RbInSe2 (C2/c) | r2SCAN+rVV10 | valence-band separation E_v1 − E_v2: 0.00 eV
RaAl2As2O7 (R32) | r²SCAN | valence-band separation E_v1 − E_v2: 0.00 eV